hafnium titanium selenide (Hf3Ti2Se10), In_{Hf} (site 2 of 2) in a sheet, sublattice concentration 1/6 | r2SCAN | work function: 6.0 eV
zirconium tantalum tungsten carbide (Zr2Ta2WC5) (Cm, no. 8), Ti_{Zr} (site 2 of 2), sublattice concentration 1/6 | PBEsol | density of states within about 0.4 eV of the Fermi level: 0.304 states/eV per atom
Ca-La-Rh-In compound CaLaRh4In2 (P-6m2, no. 187), (11-20) facet, 11.3 Å thin film | r2SCAN | density of states within about 0.2 eV of the Fermi level: 0.682 states/eV per atom
W2MoS4Te2 (Cm), sheet, 2 layers | r²SCAN+rVV10 (remark: doubtful) | ionization energy: 3.9 eV
Cd5 S1 Se4 (Immm, no. 71), (100) facet, 5.9 Å thin film | LDA (remark: doubtful: it includes the strain energy of another functional's geometry) | surface energy: 0.8 J/m²
Mo-Ag compound Mo6Ag (Fmmm, no. 69), (010) facet, 11.0 Å thin film | BEEF-vdW | density of states within about 0.2 eV of the Fermi level: 0.786 states/eV per atom
Pd-Au-Sn compound Pd8AuSn2 (P-1, no. 2), In_{Sn}, sublattice concentration 1/6 | r2SCAN | substitution energy: -0.1 eV
Nb-Pt compound NbPt3 (I4/mmm, no. 139) | PBEsol | elastic constant C33: 400.0 GPa | elastic constant C44: 154.3 GPa | Poisson's ratio (Hill average): 0.311
Cd2SeTe (I-42d) | PBEsol | elastic constant C33: 57.93 GPa | elastic constant C44: 21.20 GPa | Poisson's ratio (Hill average): 0.358 | longitudinal speed of sound in a polycrystal: 3.390 km/s | transverse speed of sound in a polycrystal: 1.596 km/s | elastic Debye temperature: 170.1 K
InSn (Pmmn) | r2SCAN | formation energy: 0.1 eV per atom
tantalum niobium oxide (TaNbO5) (P2/m, no. 10) | HSE12s | calculated widest gap near the Fermi level: 3.462 eV | calculated gap between filled and empty levels: 3.462 eV
Ta-Co compound Ta2Co (I4/mcm, no. 140), Ti_{Ta}, sublattice concentration 1/16 | rev-vdW-DF2 (remark: doubtful: it includes the strain energy of another functional's geometry) | substitution energy: 0.0 eV
C1 Hf1 Te1 Zr1 (P-3m1, no. 164) | r²SCAN+SOC | density of states within about 0.4 eV of the Fermi level: 0.247 states/eV per atom
O7 P2 V1 (C2/c, no. 15), Nb_{V}, sublattice concentration 1/4 | r²SCANh | calculated gap between filled and empty levels: 0.598 eV | net spin moment of the cell: 4 μB | largest spin moment on one atom: 0.838 μB
Ag2 Ba2 Cu2 S3 Se1 (Cm, no. 8) | PBEsol | volume: 22 Å³ per atom
Pd-Ag-Cu compound Pd2AgCu3 (P4/mmm, no. 123) | PBEsol | lowest optical phonon at the zone centre (negative if imaginary): 106.4 cm⁻¹